Simulation summary

[HSE06 + SOC] AgBO2 (space group I-42d), hole carriers: thermoelectric power at 600 K and a carrier density of 1e+18 cm⁻³ = 845 μV K⁻¹, thermoelectric power at 600 K and a carrier density of 1e+19 cm⁻³ = 647 μV K⁻¹, thermoelectric power at 600 K and a carrier density of 1e+20 cm⁻³ = 450 μV K⁻¹, thermoelectric power at 600 K and a carrier density of 1e+21 cm⁻³ = 262 μV K⁻¹
[r²SCAN + SOC] HfO2 (space group P42/nmc), holes: thermoelectric power at 600 K and a carrier density of 1e+18 cm⁻³ = 874 μV K⁻¹, thermoelectric power at 600 K and a carrier density of 1e+19 cm⁻³ = 676 μV K⁻¹, thermoelectric power at 600 K and a carrier density of 1e+20 cm⁻³ = 478 μV K⁻¹, thermoelectric power at 600 K and a carrier density of 1e+21 cm⁻³ = 282 μV K⁻¹
[r²SCAN + SOC] Tl2TiF6 (space group P-3m1), hole carriers: thermoelectric power at 600 K and a carrier density of 1e+18 cm⁻³ = 803 μV K⁻¹, thermoelectric power at 600 K and a carrier density of 1e+19 cm⁻³ = 605 μV K⁻¹, thermoelectric power at 600 K and a carrier density of 1e+20 cm⁻³ = 407 μV K⁻¹, thermoelectric power at 600 K and a carrier density of 1e+21 cm⁻³ = 213 μV K⁻¹
[r²SCAN + SOC] Au3SnP7 (space group P2_1/m), hole carriers (remark: The undoped crystal's own electrons and holes change the coefficient by 10 μV/K or more up to 10¹⁹ per cm³ at 300 K, up to 10²⁰ at 600 K and up to 10²⁰ at 900 K, and the second set's often at heavier doping and lower temperature too. Those values, of which some even have their sign reversed, hang on the gap, and on giving electrons and holes the same relaxation time. r2SCAN usually makes a gap too narrow. HSE06 gives these bands a gap of 0.47 eV): thermoelectric power at 600 K and a carrier density of 1e+18 cm⁻³ = -19 μV K⁻¹, thermoelectric power at 600 K and a carrier density of 1e+19 cm⁻³ = 66 μV K⁻¹, thermoelectric power at 600 K and a carrier density of 1e+20 cm⁻³ = 177 μV K⁻¹, thermoelectric power at 600 K and a carrier density of 1e+21 cm⁻³ = 48 μV K⁻¹
[r²SCAN + SOC] Ba2OTe (space group P4/nmm), hole carriers: thermoelectric power at 600 K and a carrier density of 1e+18 cm⁻³ = 672 μV K⁻¹, thermoelectric power at 600 K and a carrier density of 1e+19 cm⁻³ = 474 μV K⁻¹, thermoelectric power at 600 K and a carrier density of 1e+20 cm⁻³ = 282 μV K⁻¹, thermoelectric power at 600 K and a carrier density of 1e+21 cm⁻³ = 120 μV K⁻¹
[r²SCAN + SOC] BaSn2S5 (space group Pccn), hole carriers: thermoelectric power at 600 K and a carrier density of 1e+18 cm⁻³ = 757 μV K⁻¹, thermoelectric power at 600 K and a carrier density of 1e+19 cm⁻³ = 559 μV K⁻¹, thermoelectric power at 600 K and a carrier density of 1e+20 cm⁻³ = 361 μV K⁻¹, thermoelectric power at 600 K and a carrier density of 1e+21 cm⁻³ = 165 μV K⁻¹
[r²SCAN + SOC] Na2B2O4(OH)4·6H2O (space group P-1), n-type conduction: thermoelectric power at 600 K and a carrier density of 1e+18 cm⁻³ = -693 μV K⁻¹, thermoelectric power at 600 K and a carrier density of 1e+19 cm⁻³ = -495 μV K⁻¹, thermoelectric power at 600 K and a carrier density of 1e+20 cm⁻³ = -298 μV K⁻¹, thermoelectric power at 600 K and a carrier density of 1e+21 cm⁻³ = -114 μV K⁻¹
[HSE06 + SOC] trechmannite AgAsS2, n-type conduction: thermoelectric power at 600 K and a carrier density of 1e+18 cm⁻³ = -708 μV K⁻¹, thermoelectric power at 600 K and a carrier density of 1e+19 cm⁻³ = -510 μV K⁻¹, thermoelectric power at 600 K and a carrier density of 1e+20 cm⁻³ = -310 μV K⁻¹, thermoelectric power at 600 K and a carrier density of 1e+21 cm⁻³ = -99 μV K⁻¹
[HSE06 + SOC] InRhO3 (space group Pnma), electrons: thermoelectric power at 600 K and a carrier density of 1e+18 cm⁻³ = -480 μV K⁻¹, thermoelectric power at 600 K and a carrier density of 1e+19 cm⁻³ = -288 μV K⁻¹, thermoelectric power at 600 K and a carrier density of 1e+20 cm⁻³ = -138 μV K⁻¹, thermoelectric power at 600 K and a carrier density of 1e+21 cm⁻³ = -103 μV K⁻¹
[r²SCAN + SOC] Mg2SnO4 (space group Pbam), n-type conduction: thermoelectric power at 600 K and a carrier density of 1e+18 cm⁻³ = -442 μV K⁻¹, thermoelectric power at 600 K and a carrier density of 1e+19 cm⁻³ = -249 μV K⁻¹, thermoelectric power at 600 K and a carrier density of 1e+20 cm⁻³ = -90 μV K⁻¹
[HSE06 + SOC] ZrCl (space group R-3m), hole carriers: thermoelectric power at 600 K and a carrier density of 1e+18 cm⁻³ = -32 μV K⁻¹, thermoelectric power at 600 K and a carrier density of 1e+19 cm⁻³ = -31 μV K⁻¹, thermoelectric power at 600 K and a carrier density of 1e+20 cm⁻³ = -18 μV K⁻¹, thermoelectric power at 600 K and a carrier density of 1e+21 cm⁻³ = 28 μV K⁻¹
[HSE06 + SOC] BiTaO4 (space group I4_1/a), hole carriers: thermoelectric power at 600 K and a carrier density of 1e+18 cm⁻³ = 742 μV K⁻¹, thermoelectric power at 600 K and a carrier density of 1e+19 cm⁻³ = 544 μV K⁻¹, thermoelectric power at 600 K and a carrier density of 1e+20 cm⁻³ = 346 μV K⁻¹, thermoelectric power at 600 K and a carrier density of 1e+21 cm⁻³ = 156 μV K⁻¹